Simulation summary

SCAN run on rock-salt PbSe (Fm-3m), (001) surface, 15.4 Å film finished: E_surf = 0.26 J/m²
GGA-PBEsol run on AlGa3O6 (Cm) finished: volume per atom = 10.2 Å³ per atom
PBE+D3(BJ) run on Sn3S5Se (R3) finished: formation enthalpy = -0.50 eV atom⁻¹
GGA-PBE run on t-ZrO2 (100), film thickness 10.8 Å finished: ionisation energy = 5.76 eV
PBEsol+D3 run on Ga2TeSe (R3m), sheet, 2 layers (remark: doubtful) finished: ionisation energy = 4.82 eV
GGA-PBEsol run on InGa2P3 (P3m1), neutral phosphorus vacancy (next to 4 Ga), pure-element reservoirs, 24-atom supercell finished: energy of formation = 3.11 eV
GGA-PBEsol run on zinc-blende AlAs (110), film thickness 14.1 Å finished: E_vac − E_CBM = 4.52 eV [observed: AlAs (F-43m): electron affinity 3.5 eV (300 K)]
GGA-PBEsol run on Li7ZnSi4 (Cm), mid pair finished: shortest Zn–Zn distance = 3.607 Å
AM05 run on Sc2In2AlN5 (010) (Imm2), film thickness 6.8 Å finished: E_vac − E_CBM = 2.74 eV
GGA-PBE run on TaMoGe2Si2, (100) film, about 8 Å thick (on the ordered crystal's own axes) finished: mean density of states in a window of roughly ±0.2 eV centred on EF = 0.592 states/eV per atom
PBE+D3(BJ) run on In8Se5S3 (Cm), nanosheet, 1L nanosheet finished: cleaving energy = 0.30 J/m²
GGA-PBEsol run on ThCr2Si2-type BaRh2As2 (I4/mmm), (101) surface, 7.7 Å film finished: E_surf = 0.88 J/m²
mBJ run on Cd2Al3GaS8 (C2) (remark: doubtful) finished: hole effective mass (harmonic mean over directions) = 2.437 m₀
LDA run on IrAgTe4 (010) (P21/c), film thickness 13.2 Å (remark: doubtful: it includes the strain energy of another functional's geometry) finished: E_surf = 0.71 J/m²
GGA-PBE run on Ba3Cd2Sb4 (C2/m) finished: shortest interatomic contact = 2.869 Å
r²SCAN run on Ag3As (P63/mmc), (0001) surface, 7.2 Å film (remark: doubtful: it includes the strain energy of another functional's geometry) finished: E_surf = 0.72 J/m²